Formula	Case	Method	Remark	Result
bare α-Al2O3(0001)	F atom (bonded to Cl, and to Al of the surface) of intact adsorbed ClF3, coverage 0.73 per nm²	r2SCAN ΔSCF on r2SCAN+rVV10 geometries	not checked against measurements; at best metastable, as a reacted form is lower; less sure, as electrons probably drifted into a level that the hole pulls down	F 1s CLS (ref. F bonded to Cl in ClF3 gas, heavy-neighbour distance 1.71 Å) -1.02 eV; final-state (screening) part of the F 1s shift (relative to F bonded to Cl in gaseous ClF3, 1.71 Å from its heavy neighbour) -1.61 eV
surface reaction BCl_ads + H_ads → HCl_ads + B_ads on Cu(111)	-	rev-vdW-DF2	not checked against measurements	reaction energy E_rxn, non-interacting separate adsorbates 2.17 eV